MnFe2Al (#71), Pb_Al center, +0.75% (100) biaxial strain ({110} of the parent cubic lattice), 1 out of 8 replaced; MACE-MPA-0+D3(BJ) (machine-learned potential); energy of substitution: 3.06 eV